First-principles data

monoclinic HfO2 (space group P21/c), La on Hf's site, net spin 1 μB at charge 0 and 0 μB at charge -1 / HSE (remark: such barriers missed their lab check, and real ones can be far lower) / electron capture barrier E_b (classical, CCD, initial charge state q = 0): 1.42 eV